Computed values

formula; symmetry; case; theory; remark; surface energy per unit area [J/m²]; experiment
zinc-blende AlAs; F-43m; (110) surface, 18.2 Å film; PW91; -; 0.73; -
rhombohedral antimony; -; (10-11) face, thickness t = 10.8 Å; PET-OMAD-S (machine-learned potential); -; 0.33; -
NiAs-type CrTe; P63/mmc; (10-10) surface, 3.6 Å film; CHGNet 0.3.0 (machine-learned potential); -; 0.36; -
HfSe2; P21/c; (001) surface, 6.6 Å film; PET-OMAD-S (machine-learned potential); -; 0.43; -
scandium(III) selenide; Pnma; (010) face, thickness t = 3.8 Å; PBE; -; 0.23; -
beta-tin; -; (100) face, thickness t = 14.6 Å; optB86b-vdW; doubtful: it includes the strain energy of another functional's geometry; 0.61; Sn (I41/amd): mean surface energy = 0.685 J/m² (at the melting point)
Sc2YN3; I4/mmm; (110) surface, 6.9 Å film; PET-OMat-S (machine-learned potential); -; 0.98; -
BeZnSe₂; P3m1; (11-20) face, thickness t = 3.9 Å; RPBE; doubtful: it includes the strain energy of another functional's geometry; 0.22; -
disilver trioxide; Fdd2; (010) face, thickness t = 12.8 Å; PBE; doubtful: it includes the strain energy of another functional's geometry; 0.96; -
CoFe; P-6m2; (11-20) face, thickness t = 4.8 Å; EAM (force field); -; 2.04; -
CuAl₃; Pm-3m; (111) face, thickness t = 11.4 Å; EAM (force field); -; 1.09; -
ordered Sn₀.₅Ge₀.₅O₂; Cmmm; (010) face, thickness t = 13.1 Å; PBE+D3(BJ); doubtful: it includes the strain energy of another functional's geometry; 1.24; -
CaB6; Pm-3m; (110) surface, 14.7 Å film; PBE; -; 2.95; -
alpha-cristobalite silicon dioxide; -; (001) face, thickness t = 8.9 Å; MACE-MPA-0 (machine-learned potential); -; 1.90; SiO2 (amorphous): mean surface energy = 0.26 J/m² (296 K, total surface energy, anhydrous, heat of solution)
Ge₂BiSbTe₅; Cm; (010) face, thickness t = 6.1 Å; LDA; doubtful: it includes the strain energy of another functional's geometry; 0.24; -
palladium ditelluride; P-3m1; (10-10) face, thickness t = 7.0 Å; MACE-MPA-0 (machine-learned potential); -; 0.24; -